Relaxed structures from a DFT study of Cl on C's site next to Mg on Si's site in SiC (P63mc); 4H polytype, on the C site with 4 Si at 1.89 Å and the Si site with 4 C at 1.89 to 1.90 Å

They can include metastable forms, forms that only their symmetry keeps from distorting, and reference structures, such as a clean host or a free molecule. Many lattices were held, and may come from another functional. Learned potentials proposed many of the starting structures, and made any amorphous part.

A supercell with the defect (79 C, 1 Cl, 1 Mg and 79 Si atoms, charge +1), relaxed in r2SCAN:
160
Lattice="-6.1558 10.6622 0 7.6948 -2.6655 -10.0772 -12.3116 -5.3311 0" pbc="T T T"
Si -3.049 -5.295 -10.072
Si 0.005 -5.323 -10.072
Si -4.615 -2.675 -10.069
Si -1.528 -2.662 -10.075
Si -6.147 -0.007 -10.076
Si -3.077 -0.008 -10.07
Si -0.001 0.005 -10.074
Si 6.128 0.035 -10.075
Si 1.539 2.671 -10.074
C -6.338 -5.247 -8.269
C -2.892 -5.243 -8.265
Cl -10.778 2.632 -8.251
C -4.619 -2.682 -8.187
C 1.529 -2.655 -8.194
C 4.588 -2.658 -8.196
C -7.721 -2.642 -8.198
C -1.512 -2.627 -8.189
C -9.227 -0.007 -8.192
C -6.151 -0.004 -8.186
C -3.082 -0.006 -8.184
C -0.007 0.016 -8.187
C 3.034 0.001 -8.188
C -7.663 2.672 -8.189
C -4.6 2.668 -8.189
C -1.541 2.652 -8.189
C 1.534 2.68 -8.185
C -6.112 5.332 -8.185
C -3.067 5.332 -8.188
C -0.012 5.311 -8.191
Si -6.199 -3.555 -7.582
Si 0 -3.551 -7.56
Si -3.031 -3.547 -7.583
Si -7.675 -0.913 -7.554
Si -4.613 -0.909 -7.559
Si -1.534 -0.874 -7.558
Si 1.518 -0.878 -7.559
Si 4.594 -0.849 -7.562
Si -6.107 1.771 -7.553
Si -3.077 1.764 -7.557
Si 0 1.778 -7.556
Si 3.068 1.777 -7.561
Si -4.604 4.444 -7.555
Si -1.564 4.404 -7.555
Si -7.671 4.483 -7.556
Si -3.123 7.108 -7.559
Si 1.539 4.437 -7.538
Mg -4.615 -5.856 -7.422
Si -8.945 1.626 -7.435
Si -0.294 6.949 -7.436
C -7.696 -6.219 -5.661
C -9.235 -3.554 -5.666
C -6.158 -3.571 -5.672
C -3.079 -3.57 -5.672
C -10.773 -0.884 -5.655
C -7.695 -0.895 -5.661
C -4.622 -0.898 -5.667
C -1.541 -0.889 -5.658
C 1.533 -0.886 -5.659
C -6.152 1.774 -5.663
C -3.08 1.773 -5.665
C -0.001 1.778 -5.659
C -7.691 4.445 -5.655
C -4.613 4.442 -5.662
C -1.541 4.44 -5.664
C -6.156 7.107 -5.665
C -3.082 7.11 -5.668
C -12.328 1.764 -5.637
C -9.219 1.767 -5.637
C -10.772 4.426 -5.444
Si -4.618 -2.681 -5.054
Si -1.549 -2.678 -5.054
Si -3.087 -0.008 -5.052
Si -4.622 7.997 -5.05
Si -6.147 -5.345 -4.997
Si -7.686 -2.682 -5.042
Si -9.228 -0.021 -5.012
Si -6.151 -0.006 -5.037
Si -0.004 -0.001 -5.043
Si 3.083 0 -5.048
Si -10.771 2.685 -4.999
Si -7.67 2.685 -5.017
Si -4.614 2.665 -5.04
Si -1.544 2.663 -5.046
Si 1.542 2.662 -5.043
Si -9.239 5.317 -4.997
Si -6.155 5.332 -5.038
Si -3.082 5.333 -5.039
Si -0.003 5.308 -5.009
Si -1.561 8.016 -5.019
C -9.224 -5.332 -3.159
C -10.767 -2.653 -3.161
C -7.689 -2.67 -3.156
C -4.618 -2.673 -3.157
C -6.158 -0.002 -3.151
C -3.093 -0.006 -3.164
C -4.624 2.664 -3.158
C -1.546 2.676 -3.164
C -3.077 5.338 -3.158
C -7.702 7.987 -3.162
C -4.608 7.992 -3.163
C -12.313 -0.007 -3.138
C -9.231 0.001 -3.144
C -0.002 0.003 -3.125
C -10.774 2.631 -3.119
C -13.851 2.665 -3.141
C -7.693 2.667 -3.141
C -12.327 5.337 -3.11
C -9.216 5.337 -3.11
C -6.152 5.333 -3.147
Si -10.735 -4.419 -2.566
Si -1.581 0.91 -2.569
Si -6.157 8.844 -2.574
Si -7.691 -4.438 -2.504
Si -12.313 -1.781 -2.512
Si -9.214 -1.772 -2.526
Si -6.152 -1.782 -2.523
Si -3.085 -1.784 -2.534
Si -13.852 0.886 -2.513
Si -10.771 0.874 -2.494
Si -7.691 0.89 -2.515
Si -4.625 0.891 -2.525
Si -15.386 3.556 -2.524
Si -12.307 3.553 -2.506
Si -9.236 3.551 -2.507
Si -6.155 3.558 -2.515
Si -3.093 3.563 -2.533
Si -10.771 6.216 -2.511
Si -7.689 6.215 -2.507
Si -4.615 6.217 -2.524
C -10.743 -4.424 -0.658
C -9.209 -1.765 -0.656
C -1.571 0.907 -0.662
C -3.1 3.568 -0.662
C -6.156 8.861 -0.664
C -12.311 -1.784 -0.626
C -6.149 -1.775 -0.627
C -13.85 0.886 -0.622
C -10.77 0.878 -0.609
C -7.689 0.897 -0.626
C -4.617 0.893 -0.627
C -15.384 3.555 -0.626
C -12.309 3.551 -0.614
C -9.235 3.551 -0.616
C -6.16 3.563 -0.622
C -13.854 6.225 -0.61
C -10.771 6.221 -0.616
C -7.69 6.226 -0.611
C -4.62 6.23 -0.627
C -9.236 8.885 -0.633
Si -0.001 0.012 -0.479
Si -6.158 0.003 -0.006
Si -3.094 -0.007 -0.018
Si -16.91 2.666 -0.017
Si -4.623 2.675 -0.001
Si -15.375 5.325 -0.008
Si -12.309 5.331 0
Si -9.236 5.327 -0.002
Si -3.083 5.332 -0.009
Si -10.777 7.994 -0.002
Si -7.713 7.994 -0.016
